Simulation summary

formula, system, method, remark, "infrared intensity (per cell, field normal to the surface) [km/mol]"
otherwise H-terminated Si(001)-2×1, "band of the scissor of SiH2 bonded to Cl and Ge (one mode per cell) at the reacting site after the step SiH2Cl2(g) → SiH2Cl* + Cl* (at the two atoms of one dimer (bare Si and bare Ge)), 2.4 nm² surface cell", rev-vdW-DF2, not checked against measurements; the product may have lower forms, 1.3